[r2SCAN meta-GGA] B2 ScAl (Pm-3m), Hf substituting for Sc, 1 in 16: substitution energy = 0.53 eV
[GGA-PBEsol] Ag2S (Cmcm), Cl_S, biaxial ε∥ = -2.4% on (001), doping level 1/8: substitution energy = 1.08 eV